At the r2SCAN+rVV10 level, Mg2PN3 (100) with a hexagonal NbN (10-10) overlayer (remark: this method failed a lab check: work of separation) shows an ideal work of separation of 0.75 J m⁻². According to r2SCAN+rVV10 with HSE06 band edges, Fm-3m Pd(100) on P-3m1 SnSe2(0001) (remark: this method failed a lab check: a barrier's change between two metals on one substrate) has a Schottky barrier Φn of 0.16 eV and a Schottky barrier Φp of 1.10 eV.